Calculated properties

Compound & Symmetry & Case & Method & Remark & Result \\
\hline
HgSb2 & I41/amd & (110) surface, 8.2 Å film & rMS-RPBEl & - & electron affinity 3.7 eV \\
CrPd3Au & C2/c & (110) surface, 8.6 Å film & DFT (r2SCAN) & not the ground state & mean distance to the nearest neighbour 2.667 Å; distance between the film's outermost nuclei 7.683 Å; shortest distance between two atoms 2.501 Å \\
copper cadmium indium oxide CuCd6InO8 & P-42m & neutral vacant cadmium site (VCd) (site 3 of 3), 32-atom cell, from the pure elements & DFT (PBEsol) & doubtful: it relaxed to a cell whose proportions differ from the given one's by over 8% & formation energy 2.7 eV \\
LaMnO6Sb & P312 & (11-20)-oriented surface, 10.2 Å film & HISS & - & largest spin moment on one atom 2.787 μB \\
Ce2N2Se & P-3m1 & (10-11)-oriented surface, 6.1 Å film & DFT (PBEsol) & - & theoretical band gap 0.8 eV \\
Bi2Se2Te & R3m & sheet, 1 layer & r2SCAN+D4 & - & hole mass (harmonic mean over directions) 0.419 m_e \\
titanium iridium silicide Ti2IrSi2 & C2/m & - & r2SCAN+SOC & - & theoretical band gap 0.0 eV \\
hexagonal perovskite Ba5O15Ta4 & - & ruthenium-for-tantalum substitution (RuTa) (3-fold site), 1 in 4 & r2SCAN+D3(BJ)-ATM & - & net spin moment of the cell 3 μB; largest spin moment on one atom 1.524 μB \\
HfAsP & P4/nmm & (100) surface, 10.7 Å film & hybrid DFT (HSE06) & doubtful & density of states within about 0.2 eV of the Fermi level 0.283 states/eV per atom \\
BiSb2Te3 & P-3m1 & neutral vacant tellurium site (VTe) (next to 3 Sb), 48-atom cell, from the pure elements & HSE06+D3(BJ) & doubtful: it includes the strain energy of another functional's geometry & formation energy 2.4 eV \\
indium aluminum nitride In2Al3N5 & C2 & (100)-oriented surface, 14.6 Å film & N12 & doubtful: it includes the strain energy of another functional's geometry & surface energy 2.5 J/m2 \\
indium selenide In3Se4 & R-3m & - & TM & - & density of states within about 0.4 eV of the Fermi level 0.204 states/eV per atom \\
Ti-Rh-Zn compound TiRh5Zn2 & I4/mmm & - & BEEF-vdW & doubtful: it includes the strain energy of another functional's geometry & formation energy -0.5 eV/atom \\
GeLi2S4Sn & Cm & silicon-for-germanium substitution (SiGe), 1 in 4 & CAM-B3LYP & - & theoretical widest gap near the Fermi level 5.378 eV; theoretical gap between filled and empty levels 5.378 eV \\
magnesium mercury zinc sulfide MgHgZn4S6 & P3m1 & neutral lithium interstitial (Li(i)), 36-atom cell, from the pure elements & AM05 & doubtful: it includes the strain energy of another functional's geometry & formation energy 0.3 eV \\
Cu3Sn & P63/mmc & (10-10) surface, 14.3 Å film & DFT (r2SCAN) & - & surface energy 1.0 J/m2 \\